DFT results

| crystal | symmetry | case | functional | surface energy σ [J/m^2] |
|---|---|---|---|---|
| (10-10)-oriented KYTe$_{2}$ surface | No. 166 | slab thickness = 7.7 Å | r2SCAN | 0.63 |